DFT results

crystal & system & functional & remark & shortest molybdenum-molybdenum bond from adsorbate to surface [Å] & d(F_ads–Mo_surf), shortest [Å] & d(O_ads–Mo_surf), shortest [Å] & longest intra-adsorbate Mo-F bond length [Å] & internal Mo-O bond length of the adsorbate [Å] \\
\hline
MoOF4 adsorbed on Mo(110) precovered with 3.6 C2H5 per nm² & 1.12 nm² cell & rev-vdW-DF2 & the layer rearranges into a higher form than its reference, and a lower one may exist; it may split as it lands & 2.58 & 2.17 & 2.06 & 2.09 & 2.10 \\